SrHBr in P4/nmm
functional: HSE06+D3
total magnetic moment per atom: 0.00 μB/atom